Computed values

crystal & system & functional & remark & result \\
\hline
hydroxylated α-quartz SiO$_2$(0001) (9.7 geminal silanols/nm²) & ordered monolayer of the aminosilane C6H17NSi (O-H* + R-SiMe2(NMe2) → O-SiMe2R* + HNMe2, R = ethyl) & r2SCAN+rVV10 on rev-vdW-DF2 geometries & this kind of calculation missed its lab check & surface density that minimises the energy per adsorbed molecule (1.95, 2.44 and 3.25 compared) 1.95 molecules/nm² \\
a-Al$_2$O$_3$ functionalized with OH at 7.2 groups/nm² & C atom (bonded to O and 2 C; C-O 1.27 Å, C-C 1.39 to 1.54 Å) of intact adsorbed hexafluoroacetylacetone (enol), coverage 0.90 per nm² & r2SCAN on r2SCAN+rVV10 geometries & one small patch, and a learned potential made the glass; the surface is metastable, as it has a lower form; less sure, as electrons probably drifted into a level that the hole pulls down & Bader charge on core-ionised C, counting the hole's positive charge -0.26 e; core-hole-induced increase in the adsorbate's Bader electron count (overestimates CT) 0.32 \\
dissociative electron capture by gaseous Si$_5$H$_{12}$ to form the Si(SiH$_3$)$_3$⁻ anion and neutral SiH$_3$ & - & B2GP-PLYP-D3(BJ)//ωB97X-D3(BJ) & not checked against measurements & 0 K thermochemical limit for the reaction 0.74 eV \\
H dissociation step SiHN(C(CH$_3$)(NCH(CH$_3$)$_2$))(CH(CH$_3$)$_2$)(ad) → SiN(C(CH$_3$)(NCH(CH$_3$)$_2$))(CH(CH$_3$)$_2$)(ad) + H(ad) on the Ni/Si-terminated NiSi(111) slab & - & harmonic transition-state theory on RPBE//rev-vdW-DF2 & the surface itself rearranges & decadic logarithm of the forward rate coefficient in s⁻¹ at 200 °C 12.9; decadic logarithm of the forward rate coefficient in s⁻¹ at 300 °C 12.9; decadic logarithm of the forward rate coefficient in s⁻¹ at 400 °C 13.0; log₁₀(k_−1/s⁻¹), reverse step, per site with θ = 1 for each reacting adsorbate, T = 300 °C 5.0 \\